{"formula": "(1 0 0) HfPtGe2 surface", "sg": "No. 31", "case": "thickness t = 3.8 Å", "xc": "r2SCAN+SOC", "remark": "doubtful: it includes the strain energy of another functional's geometry", "surface energy [J/m²]": 1.28}
{"formula": "Cd2AsCl", "sg": "P3m1", "case": "(11-20) surface, 6.7 Å film", "xc": "MACE-MPA-0+D3(BJ) (machine-learned potential)", "surface energy [J/m²]": 0.29}
{"formula": "(1 1 1) Rh surface", "sg": "No. 225", "case": "thickness t = 4.4 Å", "xc": "r2SCAN meta-GGA", "surface energy [J/m²]": 2.24}
{"formula": "(1 1 1) Ni surface", "sg": "No. 225", "case": "thickness t = 6.0 Å", "xc": "DFT (PBEsol)", "surface energy [J/m²]": 2.30, "observed": "Ni (Fm-3m): mean surface energy = 1.86 J/m² (in ultra high vacuum or helium)"}
{"formula": "(1 0 1) ThCr2Si2-type LaNi2As2 surface", "case": "thickness t = 11.4 Å", "xc": "r2SCAN meta-GGA", "surface energy [J/m²]": 1.01}
{"formula": "(0 0 1) Fe2GeSi surface", "sg": "No. 4", "case": "thickness t = 13.8 Å", "xc": "DFT (PBE)", "surface energy [J/m²]": 1.79}
{"formula": "(1 0 0) NaMnSb surface", "sg": "No. 129", "case": "thickness t = 4.3 Å", "xc": "DFT (PBEsol)", "remark": "not the ground state", "surface energy [J/m²]": 0.60}
{"formula": "TiCo6Ge6", "sg": "P6/mmm", "case": "(10-11) surface, 11.4 Å film", "xc": "PET-OMat-S (machine-learned potential)", "surface energy [J/m²]": 1.47}
{"formula": "galena (PbS)", "case": "(0 0 1) surface plane, thickness t = 14.8 Å", "xc": "DFT (PBEsol)", "surface energy [J/m²]": 0.27}
{"formula": "(1 0 0) Mn2FeGe surface", "sg": "No. 40", "case": "thickness t = 8.3 Å", "xc": "DFT (PBE)", "surface energy [J/m²]": 1.82}
{"formula": "vacancy-ordered double perovskite Rb2SnBr6", "sg": "Fm-3m", "case": "(111) surface, 6.4 Å film", "xc": "PET-OMAD-S (machine-learned potential)", "surface energy [J/m²]": 0.05}
{"formula": "(0 0 1) Fe2CoNi surface", "sg": "No. 63", "case": "thickness t = 8.2 Å", "xc": "EAM (force field)", "surface energy [J/m²]": 1.66}
{"formula": "(0 1 0) TiVO4 surface", "sg": "No. 65", "case": "thickness t = 13.0 Å", "xc": "MACE-MPA-0 (machine-learned potential)", "surface energy [J/m²]": 0.33}
{"formula": "(1 0 0) TiNiGe2 surface", "sg": "No. 31", "case": "thickness t = 7.7 Å", "xc": "r2SCAN meta-GGA", "surface energy [J/m²]": 1.20}
{"formula": "(11-20) GaAlN2 surface", "sg": "No. 156", "case": "thickness t = 7.9 Å", "xc": "DFT (PBE)", "surface energy [J/m²]": 1.91}
{"formula": "(0 0 1) rock-salt ZrN surface", "sg": "No. 225", "case": "thickness t = 13.7 Å", "xc": "DFT (PBEsol)", "surface energy [J/m²]": 1.60}
{"formula": "(11-20) Cd2Hg2SeTe3 surface", "sg": "No. 156", "case": "thickness t = 9.1 Å", "xc": "AM05", "remark": "doubtful: it includes the strain energy of another functional's geometry", "surface energy [J/m²]": 0.15}
{"formula": "(0 0 1) In surface", "sg": "No. 229", "case": "thickness t = 17.2 Å", "xc": "DFT (PBE)", "surface energy [J/m²]": 0.37, "observed": "In (phase not stated): mean surface energy = 0.674 J/m² (high temperature, printed temperature unit doubtful)"}
{"formula": "(0 0 1) ZnSnO3 surface", "sg": "No. 12", "case": "thickness t = 5.9 Å", "xc": "PBE+D3(BJ)", "remark": "doubtful: it includes the strain energy of another functional's geometry", "surface energy [J/m²]": 0.98}
{"formula": "(11-20) Ga3AlAs4 surface", "sg": "No. 156", "case": "thickness t = 8.0 Å", "xc": "DFT-LDA", "remark": "doubtful: it includes the strain energy of another functional's geometry", "surface energy [J/m²]": 0.76}
{"formula": "(0 0 1) cubic RbBH4 surface", "sg": "No. 216", "case": "thickness t = 10.4 Å", "xc": "r2SCAN meta-GGA", "remark": "doubtful: it includes the strain energy of another functional's geometry", "surface energy [J/m²]": 0.12}
{"formula": "(1 1 0) ZrSiO4 surface", "sg": "No. 141", "case": "thickness t = 7.1 Å", "xc": "rigid-ion Morse (force field)", "surface energy [J/m²]": 2.28}
{"formula": "(1 0 0) Ba2CdAs2 surface", "sg": "No. 36", "case": "thickness t = 6.8 Å", "xc": "PET-OMat-S+D3(BJ) (machine-learned potential)", "surface energy [J/m²]": 0.87}
{"formula": "(0 1 0) TaVH surface", "sg": "No. 43", "case": "thickness t = 9.1 Å", "xc": "r2SCAN+rVV10", "remark": "doubtful: it includes the strain energy of another functional's geometry", "surface energy [J/m²]": 2.30}
{"formula": "B3AlP2As2", "sg": "Cm", "case": "(010) surface, 6.8 Å film", "xc": "DFT (PBE)", "remark": "doubtful: it includes the strain energy of another functional's geometry", "surface energy [J/m²]": 0.84}
{"formula": "(11-20) Al2PSb surface", "sg": "No. 156", "case": "thickness t = 6.1 Å", "xc": "DFT (PBEsol)", "surface energy [J/m²]": 0.64}
{"formula": "(11-20) AgInTe2 surface", "sg": "No. 160", "case": "thickness t = 4.6 Å", "xc": "PET-OMAD-S (machine-learned potential)", "surface energy [J/m²]": 0.20}
{"formula": "(1 1 0) CoAgAl2 surface", "sg": "No. 99", "case": "thickness t = 9.0 Å", "xc": "DFT (PBEsol)", "surface energy [J/m²]": 1.25}
{"formula": "(0 0 1) Zr3CN2 surface", "sg": "No. 71", "case": "thickness t = 4.9 Å", "xc": "PET-OMat-S (machine-learned potential)", "surface energy [J/m²]": 2.35}
{"formula": "(0 1 0) CrZn2Te3 surface", "sg": "No. 44", "case": "thickness t = 19.8 Å", "xc": "SevenNet-0 (machine-learned potential)", "surface energy [J/m²]": 0.15}
{"formula": "(1 1 0) ScHfRu2 surface", "sg": "No. 123", "case": "thickness t = 4.6 Å", "xc": "DFT (PBEsol)", "remark": "doubtful: it includes the strain energy of another functional's geometry", "surface energy [J/m²]": 2.32}
{"formula": "(10-10) TiSi surface", "sg": "No. 194", "case": "thickness t = 11.8 Å", "xc": "DFT (PBEsol)", "surface energy [J/m²]": 1.49}